Simulation summary

[HSE06] H1 Rb1 S1 (R3m, no. 160), at 3 GPa (remark: doubtful: it includes the strain energy of another functional's geometry): ΔH relative to Cmcm = 8.860 meV atom⁻¹